Simulation summary

According to transition-state theory on rev-vdW-DF2//r²SCAN+rVV10 (no better than guessing on published processes), the initial uptake of tricarbonyl(trimethylenemethane)ruthenium with no inhibitor on bare Ru(0001) versus amorphous Al2O3 with 7.2 F per nm² (precursor at 10 Pa) (remark: this method missed its lab check on sticking probabilities; first steps on ideal surfaces, not a film's selectivity; one patch of a glass that a learned potential made; the slab has a lower form; this approach missed its lab check on selectivity; uptake on Ru(0001) may be too high) has a log10 of the uptake rate on Ru(0001) over that on fluorinated Al2O3 (150 °C) of 14.1, a log10 of the uptake rate on Ru(0001) over that on fluorinated Al2O3 (250 °C) of 12.4 and a log10 of the uptake rate on Ru(0001) over that on fluorinated Al2O3 (350 °C) of 11.1.